DFT results

tetragonal zinc beryllium telluride (ZnBeTe₂) (space group P-4m2); the RPA on a reaction (on r2SCAN's orbitals); RPA reaction energy for release of solid tellurium: 1.03 eV per Te atom